First-principles data

[r2SCAN] CsPt5Ga8 in P-3m1: average volume per atom = 20.0 Å³ per atom
[r2SCAN] VTiGe in P4/nmm, #129: average volume per atom = 15.0 Å³ per atom
[r2SCAN] Hf4C3O in Cmmm: average volume per atom = 12.3 Å³ per atom
[r2SCAN] Ga18Zn3TaTi6 in R-3, #148: average volume per atom = 15.2 Å³ per atom